Simulation summary

Compound; System; Theory; Remark; Result
bare W(110); "methoxo(methyl)bis(methylcyclopentadienyl)hafnium adsorbed on a full inhibitor layer of bis(dimethylamino)dimethylsilane (bound by SiMe2(NMe2)2 → SiC4H12N* + C2H6N*; 1.3 per nm²), less one molecule per cell,, 1.48 nm² cell"; transition-state theory on rev-vdW-DF2//r2SCAN+rVV10; "not checked against measurements; with estimated vibrations"; "Arrhenius activation energy for molecular desorption (250 °C) 1.64 eV; log10[k_des,mol (s⁻¹)] at 150 °C 2.5; log10[k_des,mol (s⁻¹)] at 250 °C 6.3; log10[k_des,mol (s⁻¹)] at 350 °C 8.8"
amorphous SiO2 surface with an OH density of 4.1 nm⁻²; dicobalt hexacarbonyl tert-butylacetylene adsorbed, surface cell area 1.45 nm²; transition-state theory on optB88-vdW//r2SCAN+rVV10; "not checked against measurements; one patch of a glass that a learned potential made; the slab has a lower form"; "Arrhenius activation energy for molecular desorption (250 °C) 1.24 eV; log10[k_des,mol (s⁻¹)] at 150 °C 4.7; log10[k_des,mol (s⁻¹)] at 250 °C 7.5; log10[k_des,mol (s⁻¹)] at 350 °C 9.4; log10[k_des,mol (s⁻¹)] at 450 °C 10.8"
bare Ru(10-10); MoO2Cl2 adsorbed, 0.92 nm² cell; transition-state theory on r2SCAN+rVV10; r2SCAN+rVV10's magnetism here may be an artefact; "Arrhenius activation energy for molecular desorption (250 °C) 4.71 eV; log10 of the prefactor of molecular desorption in s⁻¹ at 250 °C 18.0; log10[k_des,mol (s⁻¹)] at 150 °C -38.2; log10[k_des,mol (s⁻¹)] at 250 °C -27.4; log10[k_des,mol (s⁻¹)] at 350 °C -20.2; log10[k_des,mol (s⁻¹)] at 450 °C -14.9"
amorphous Al2O3 surface with an OH density of 7.2 nm⁻²; bis(cyclopentadienyl)dimethylhafnium adsorbed, surface cell area 1.11 nm²; transition-state theory on HSE06-D3(BJ)//r2SCAN+rVV10; "not checked against measurements; includes a surface proton's move; one patch of a glass that a learned potential made; the slab has a lower form"; "Arrhenius activation energy for molecular desorption (250 °C) 0.96 eV; log10[k_des,mol (s⁻¹)] at 150 °C 8.3; log10[k_des,mol (s⁻¹)] at 250 °C 10.5; log10[k_des,mol (s⁻¹)] at 350 °C 12.0; log10[k_des,mol (s⁻¹)] at 450 °C 13.0"
bare TiN(100) surface; dicarbonyl(methylcyclopentadienyl)(nitrosyl)molybdenum adsorbed, surface cell area 1.16 nm²; transition-state theory on rev-vdW-DF2//r2SCAN+rVV10; not checked against measurements; "Arrhenius activation energy for molecular desorption (250 °C) 2.23 eV; log10[k_des,mol (s⁻¹)] at 150 °C -6.1; log10[k_des,mol (s⁻¹)] at 250 °C -0.9; log10[k_des,mol (s⁻¹)] at 350 °C 2.5; log10[k_des,mol (s⁻¹)] at 450 °C 5.0"
amorphous HfO2 surface with an OH density of 6.7 nm⁻²; "(cyclopentadienyl)tris(dimethylamido)hafnium adsorbed on a full inhibitor layer of pivalic acid (bound by tBuCOOH + OH* → C5H9O2* + H2O; 3.3 per nm²), less one molecule per cell,, surface cell area 1.19 nm²"; transition-state theory on HSE06-D3(BJ)//r2SCAN+rVV10; "not checked against measurements; one patch of a glass that a learned potential made; with estimated vibrations"; "Arrhenius activation energy for molecular desorption (250 °C) 1.05 eV; log10[k_des,mol (s⁻¹)] at 150 °C 6.6; log10[k_des,mol (s⁻¹)] at 250 °C 9.0; log10[k_des,mol (s⁻¹)] at 350 °C 10.6"
amorphous Si3N4 with 4.3×10¹⁴ cm⁻² NH2 and 4.3×10¹⁴ cm⁻² NH; "(cyclopentadienyl)tris(dimethylamido)hafnium adsorbed on a full inhibitor layer of benzenethiol (bound by PhSH + NH2* → C6H5S* + NH3; 3.4 per nm²), less one molecule per cell,, surface cell area 1.16 nm²"; transition-state theory on rev-vdW-DF2//r2SCAN+rVV10; "not checked against measurements; one patch of a glass that a learned potential made; the slab has a lower form; with estimated vibrations"; "Arrhenius activation energy for molecular desorption (250 °C) 0.67 eV; log10[k_des,mol (s⁻¹)] at 150 °C 11.1; log10[k_des,mol (s⁻¹)] at 250 °C 12.7"